Calculated properties

Task: estimate the r2SCAN+rVV10 result for the reaction Si-N + HBr → Si-Br + H-N of one molecule with one Si-N bond in Si2N2O in non-crystalline form (attack on Si bonded to 1 O and 3 N, at one 1.72 Å bond chosen for a low-energy TS, the leaving N linking 3 Si with angles of 87° and 122° to that bond) (remark: a learned potential made the glass).
Answer: theoretical gap of the cell at Γ (before the molecule comes) 3.21 eV and theoretical gap of the cell at Γ (with the molecule beside it, before it reacts) 3.21 eV

Q: What does transition-state theory on HSE06-D3(BJ)//r2SCAN+rVV10 with a CCSD(T) cluster correction give for the etch step (*O)3Si(NH2) + HF(g) → (*O)2SiF(NH2) + *OH (HF breaking the Si-O back bond) on OH-terminated SiO2(101) (α-cristobalite, single silanols, 4.9 OH nm⁻²) (periodic slab with a lateral area of 1.63 nm²) (remark: r2SCAN+rVV10 missed its lab check on barriers; a higher saddle may lie on the way)?
A: The log10 of the rate of crossing the barrier in s⁻¹ (from the gas at 1 Torr, per free site, 250 °C) is -6.3, the log10 of the rate of crossing the barrier in s⁻¹ (from the gas at 1 Torr, per free site, 600 °C) is -2.9, the log10 of the rate constant of crossing the barrier in s⁻¹ (from the adsorbed state, 25 °C) is -13.0, the log10 of the rate constant of crossing the barrier in s⁻¹ (from the adsorbed state, 250 °C) is -2.0 and the log10 of the rate constant of crossing the barrier in s⁻¹ (from the adsorbed state, 600 °C) is 3.9.

Task: estimate the binary-encounter-Bethe (BEB) theory on Hartree-Fock orbitals with an ωB97M-V threshold result for gaseous As(OEt)3 (name: triethoxyarsine) (remark: not checked against measurements).
Answer: total electron-impact ionization cross section at 70 eV 22.9 Å², total electron-impact ionization cross section at 100 eV 22.8 Å², total electron-impact ionization cross section at 200 eV 18.6 Å², total electron-impact ionization cross section at 500 eV 11.1 Å² and total electron-impact ionization cross section at 1000 eV 6.81 Å²

Task: estimate the LDA result for wurtzite Al0.75Sc0.25N doped with 16.7% Ga on the cation sites ((0001) film, in-plane biaxial strain +3%, a single quasi-random Al28Sc12Ga8N48 configuration) (remark: the same calculation in r2SCAN+rVV10 missed its lab check).
Answer: electromechanical coupling kt² 30.8 %

Q: What does B2GP-PLYP-D3(BJ)//ωB97X-D3(BJ) give for the electron-attachment-induced fragmentation of vapor-phase RuH2(CO)4 into RuH(CO)4⁻ and neutral H (remark: not checked against measurements)?
A: The thermochemical threshold energy at 0 K is 0.14 eV.

Task: estimate the r2SCAN + T-matrix and Boltzmann transport result for the As_Al defect in alpha-Al2O3 (R-3c) (-2 charge state, As relaxed off-center, excluding scattering by free carriers, orientationally averaged) (remark: this method missed its lab check on dopants that give free carriers; the defect's scattering is probably a little low).
Answer: threshold defect concentration (lowering the lattice thermal conductivity at 300 K by 10%) 1.5e+19 cm⁻³ and threshold defect concentration (lowering the lattice thermal conductivity at 300 K by 50%) 2.4e+20 cm⁻³

Task: estimate the HSE06 result for interstitial Os in diamond cubic Si (Fd-3m) (in its lowest form at each charge) (remark: a charge isn't stable at this strain).
Answer: transition level above the valence band top at -2% biaxial strain in the (001) plane in the most favourable orientation (+2/+1) -0.160 eV, transition level above the valence band top at +2% biaxial strain in the (001) plane in the most favourable orientation (+2/+1) -0.195 eV, transition level above the valence band top at -1% strain under uniaxial stress along [110] in the most favourable orientation (+2/+1) -0.075 eV and transition level above the valence band top at +1% strain under uniaxial stress along [110] in the most favourable orientation (+2/+1) -0.031 eV

Q: What does r2SCAN give for a Si dangling bond (backed by two Si and one O) with added H near the interface of HfO2/nitrided SiO2 on Si(001) (0.4 Å deep in Si, interface 1, top SiO2/Si(001) interface) (remark: one site in one model; shallow levels aren't counted; a lower structure may be missing)?
A: The stable charge across the gap of Si is 0.00 e.